Computed values

- tetragonal MoCuAl2 (space group P4/mmm), neutral vacancy on the Mo sublattice (V_Mo), 32 atoms per supercell: HSE06 (remark: doubtful) net magnetic moment of the simulation cell (spin only) 3.808 μB
- rhombohedral KYIn2I6 (space group R3), S dopant on an I site (S_I) (2-fold site), sublattice concentration 1/18: r2SCAN+rVV10 net magnetic moment of the simulation cell (spin only) 1 μB, maximum site-projected spin moment 0.233 μB
- cubic SrGd2O4 (space group Fd-3m), K dopant on a Sr site (K_Sr), sublattice concentration 1/4: r²SCAN net magnetic moment of the simulation cell (spin only) 55 μB, maximum site-projected spin moment 6.732 μB
- Ag2GaBO4 (space group I-4), Ni substituting for Ag (site 2 of 2), 12.5% Ni: PBEsol net magnetic moment of the simulation cell (spin only) 1.032 μB, maximum site-projected spin moment 1.005 μB
- rhombohedral KNa2YCl6 (space group R3), neutral vacancy on the Na sublattice (V_Na) (site 1 of 2), 30 atoms per supercell: AM05 net magnetic moment of the simulation cell (spin only) 0.994 μB, maximum site-projected spin moment 0.225 μB
- rhombohedral MoInF6 (space group R-3), W dopant on a Mo site (W_Mo), sublattice concentration 1/4: r²SCAN (remark: doubtful: it relaxed to a cell whose proportions differ from the given one's by over 8%) net magnetic moment of the simulation cell (spin only) 6 μB, maximum site-projected spin moment 1.997 μB
- cubic MgZrCo4 (space group F-43m), neutral vacancy on the Co sublattice (V_Co), 24 atoms per supercell: vdW-DF2 (remark: doubtful) net magnetic moment of the simulation cell (spin only) 12.05 μB
- monoclinic MgAg2MnO4 (space group P2/m), neutral vacancy on the Mn sublattice (V_Mn), 32 atoms per supercell: PBEsol+SOC net magnetic moment of the simulation cell (spin only) 5.009 μB, maximum site-projected spin moment 2.618 μB, maximum absolute local orbital moment 0.051 μB